{"compound": "Ge5SSe2Te2", "space_group": "R3m, rhombohedral", "method": "DFT (LDA)", "remark": "doubtful: it includes the strain energy of another functional's geometry", "ΔEf [eV per atom]": -0.17}